Computed values

When interstitial Cl (Cl(i)) in Ti2CN [I41/amd, #141] (Cl takes a site of C and pushes that atom out, under 1 bar of Cl2, if no compound forms) is calculated with DFT-r2SCAN (remark: not checked against measurements; the lowest interstitial has a host atom off its site, which may take a high barrier to reach; in the undisturbed crystal it would dissolve less, bind to vacancies much more strongly and perhaps move faster; the small cell strains the interstitial, raising its energy), the log10 of the solubility in Cl atoms per host atom (100 °C) is -94.7, the log10 of the solubility in Cl atoms per host atom (400 °C) is -54.5 and the log10 of the solubility in Cl atoms per host atom (800 °C) is -35.8.
When interstitial Cl (Cl(i)) in RhSi [Pnma, #62] (Cl takes a site of Si and pushes that atom out, under 1 bar each of HCl and H2, if no compound forms) is calculated with DFT-r2SCAN (remark: not checked against measurements), the log10 of the solubility in Cl atoms per host atom (100 °C) is -85.7, the log10 of the solubility in Cl atoms per host atom (400 °C) is -49.8 and the log10 of the solubility in Cl atoms per host atom (800 °C) is -33.0.
We ran r²SCAN+rVV10 on rescaled r²SCAN geometries on interstitial Cl (Cl(i)) in TiAl [P4/mmm, #123] (under 1 bar each of HCl and H2, if no compound forms) (remark: not checked against measurements; run without spin, though r2SCAN would give the crystal moments) and found that its log10 of the solubility in Cl atoms per host atom (100 °C) is -44.5, its log10 of the solubility in Cl atoms per host atom (400 °C) is -27.1 and its log10 of the solubility in Cl atoms per host atom (800 °C) is -18.9.